At the rev-vdW-DF2 level, the band of the O-H stretch of hydrogen-bonded OH bonded to La and Si (the higher in wavenumber of 2 such; one mode per cell) at the reacting site before the step La-O-H* + Hf(NMe2)4 → La-O-Hf(NMe2)3* + HNMe2 (earlier: LaCp3 binds at O-H and loses Cp as CpH, then H2O replaces the grafted group's Cp with OH, releasing CpH (twice)) on α-cristobalite SiO2(101) with 4.9 single silanols per nm² (1.6 nm² cell) (remark: other bonds also changed, which the equation doesn't show) shows a mean length of the stretching bonds of 1.003 Å.